compound; symmetry; method; result
LaNiCuGa; R3m; r²SCAN; "ω_p 4.54 eV; root-mean-square Fermi velocity 4.83 ×10⁵ m/s; ρ·λ 13.0 ×10⁻¹⁶ Ω m²; minimum plasma frequency 2.93 eV; ω_p,max 5.16 eV; electrical resistivity times electron mean free path (ρ·λ) for transport along the best axis 10.3 ×10⁻¹⁶ Ω m²"
Hf15SiO32; P1; r²SCAN; "occupation n_5d per Hf atom 1.6; VBM-referenced center of mass of the occupied Hf 5d partial DOS -3.52 eV; occupation n_3p per Si atom 0.8; VBM-referenced center of mass of the occupied Si 3p partial DOS -4.69 eV; occupation n_2p per O atom 5.0; VBM-referenced center of mass of the occupied O 2p partial DOS -2.54 eV"
Sr2CaPt2; Immm; r²SCAN; "ħω_p (intraband, unscreened) 3.30 eV; minimum unscreened ħω_p over polarizations 2.74 eV; position of the lowest plasmon resonance 6.73 eV; localised surface plasmon Q factor (−ε_1/ε_2) for 633 nm light 0.30; solar absorptivity of the opaque material 50 %; visible light transmission (VLT) through a 10 nm film 47 %"
MgTe; R-3m; r2SCAN+rVV10; "calculated hydrostatic deformation potential of the lowest direct gap (dE/d ln V) 2.20 eV; bulk modulus of elasticity 12.9 GPa"
LaFeRuP2; I-4m2; r²SCAN; "G 63.1 GPa; Young's modulus 157 GPa; Poisson ratio 0.25; density 7.00 g/cm³; bulk modulus of elasticity 90.1 GPa; A_U 1.4"
KTl; Cmce; r2SCAN shifted to the HSE06 gap; "calculated blueshift of the absorption onset from the bandgap 0.19 eV; lowest photon energy with direct absorption coefficient α_dir ≥ 10 μm⁻¹ 0.78 eV; α_direct at λ = 589 nm 64 per μm; maximum theoretical PV efficiency for a 0.5-micrometer-thick absorber (direct absorption only) 8.3 %"
AgIrCl6; C2; r2SCAN+rVV10; "hole effective mass m_h* at 8° from the (100) normal 2.0 m0; hole mass along the b-axis 6.0 m0; hole mass 8° off the c-axis 6.1 m0"
ZnCr2O(PO4)2; Pnma; r2SCAN+U; "density of states effective mass for electrons 7.5 m0; effective DOS N_c (T = 300 K) 5.2e+20 cm^-3; energy offset of the next same-spin conduction band 0.00 eV; ΔE from CBM to opposite-spin CBM 0.50 eV; valence-band hole effective mass 8.7 m0; m_h* (DOS) 8.0 m0"